Calculated properties

Formula  Space group  Functional  Result
CuAg4Ga2  Cmmm  r²SCAN  mean Bader basin volume (Cu) 13.2 Å³; mean Bader basin volume (Ag) 18.9 Å³; mean Bader basin volume (Ga) 14.7 Å³
AgZnAl2  P2/m  r²SCAN  mean Bader basin volume (Ag) 21.0 Å³; mean Bader basin volume (Zn) 17.1 Å³; mean Bader basin volume (Al) 12.9 Å³
orthorhombic AgYBaTe2S  Cmcm  r2SCAN+rVV10  mean Bader basin volume (Ag) 20.8 Å³; mean Bader basin volume (Ba) 27.2 Å³; mean Bader basin volume (Y) 15.8 Å³; mean Bader basin volume (Te) 41.2 Å³; mean Bader basin volume (S) 27.8 Å³
SrCa4Cu2N4  P4/ncc  r²SCAN  mean Bader basin volume (Sr) 21.3 Å³; mean Bader basin volume (Ca) 14.1 Å³; mean Bader basin volume (Cu) 23.1 Å³; mean Bader basin volume (N) 19.7 Å³
tetragonal intermetallic Ba2Au7Sn  P-4m2  r²SCAN  mean Bader basin volume (Ba) 26.0 Å³; mean Bader basin volume (Au) 24.6 Å³; mean Bader basin volume (Sn) 23.2 Å³
Co4N  Pm-3m  r²SCAN  mean Bader basin volume (Co) 10.8 Å³; mean Bader basin volume (N) 7.5 Å³
orthorhombic neptunium plutonium sulfide (NpPuS3)  Pnma  r²SCAN  mean Bader basin volume (Np) 20.3 Å³; mean Bader basin volume (Pu) 20.0 Å³; mean Bader basin volume (S) 24.9 Å³
MoRu2  P63/mmc  r²SCAN  mean Bader basin volume (Mo) 14.9 Å³; mean Bader basin volume (Ru) 14.7 Å³
W2MoTe6  P3m1  r2SCAN+rVV10  mean Bader basin volume (W) 16.8 Å³; mean Bader basin volume (Mo) 16.1 Å³; mean Bader basin volume (Te) 31.6 Å³
monoclinic ordered SnSe0.75S0.25  Pm  r2SCAN+rVV10  mean Bader basin volume (Sn) 23.9 Å³; mean Bader basin volume (Se) 29.8 Å³; mean Bader basin volume (S) 27.5 Å³
orthorhombic palladium platinum antimonide (PdPt5Sb2)  Pbam  r²SCAN  mean Bader basin volume (Pd) 15.5 Å³; mean Bader basin volume (Pt) 18.0 Å³; mean Bader basin volume (Sb) 15.8 Å³
orthorhombic intermetallic ScCu2Ga2  Immm  r²SCAN  mean Bader basin volume (Sc) 11.6 Å³; mean Bader basin volume (Cu) 14.5 Å³; mean Bader basin volume (Ga) 17.8 Å³